## TiN(111) surface with 1 ML of NH at the lattice positions of the next N layer, bis(ethylcyclopentadienyl)ruthenium adsorbed, 0.93 nm² cell
r2SCAN+rVV10 results
remark: not checked against measurements
molecular adsorption energy, E(surface + molecule) − E(surface) − E(molecule): -1.01 eV

## gas-phase reaction SiH3(NsBu2) → SiH(NsBu2) + H2
ωB97M-V//PBE0-D3(BJ) results
remark: this method missed its lab check
ΔH‡ (298 K), one step: 246.4 kJ mol⁻¹
one-step activation free energy at 298 K and 1 bar: 249 kJ mol⁻¹
one-step activation free energy at 500 K and 1 bar: 249 kJ mol⁻¹
one-step activation free energy at 700 K and 1 bar: 250 kJ mol⁻¹

## Si(NH2)3-NHSiH3 + N(CH3)4⁺/OH⁻ reaction in water (Si–N cleavage, silicon nitride cluster model), 3 further explicit waters, etchant at 1 mol/L, its parts already together, associative path
ωB97M-V/SMD//B3LYP-D4 results
remark: this method missed its lab check
electronic energy ΔE of the third reaction intermediate (adduct) measured from the separated reactants: -11.5 kJ mol⁻¹
relative electronic energy of the H-transfer transition state TS4 (separated reactants as zero): -6.4 kJ mol⁻¹
E(adduct INT4) − E(separated reactants): -23.8 kJ mol⁻¹
Eel(TS5, Si–N cleavage) − Eel(separated reactants): -6.5 kJ mol⁻¹
electronic energy of the product complex relative to the isolated reactants: -90.6 kJ mol⁻¹

## (-111)-oriented monoclinic ZrO2 after surface hydroxylation (4.5 × 10¹⁴ OH/cm² in bridging sites), surface Zr atom (bonded to 6 O, and to S of the adsorbate; 1.2 Å below the adsorbate-free surface's top heavy atom) beside reacted HexSH (split into C6H13S (on Zr) and H (on O)), coverage 0.75 per nm²
PBEsol ΔSCF on r2SCAN+rVV10 geometries results
remark: its lab check passed, but had no case like this; its calibration, in a metal, may not carry over; other products may be lower; less sure for a transition metal in a compound
Zr 3d5/2 core-level binding energy (CLBE, from the surface's pre-adsorption vacuum level, aligned to one measured peak): 185.72 eV